r2SCAN+rVV10 gives a ZnGdCsSe3(110) slab in Cmcm, orthorhombic a surface energy γ of 0.54 J/m². DFT-r2SCAN predicts that a RuK4Sb3F24(102) slab in Pmmm, orthorhombic has a surface energy γ of 0.16 J/m². r2SCAN+rVV10 gives a NbKTe2(01-12) slab in R3m, rhombohedral (remark: may be polar) a surface energy γ of 0.42 J/m². r2SCAN+rVV10 predicts that a CuNiCa2As2(11-24) slab in P-6m2, hexagonal (spin-paired calculation) has a surface energy γ of 1.19 J/m². DFT-r2SCAN predicts that a Cd3SrGeS6(100) slab in Cc, monoclinic has a surface energy γ of 0.41 J/m². DFT-r2SCAN gives a Mn3KSb4(0001) slab in P-3m1, trigonal a surface energy γ of 0.47 J/m². r2SCAN+rVV10 gives an Ag2BaSiS4(100) slab in I-42m, tetragonal a surface energy γ of 0.52 J/m². DFT-r2SCAN predicts that a GaNiY(101) slab in Pnma, orthorhombic (spin-paired calculation) has a surface energy γ of 1.15 J/m².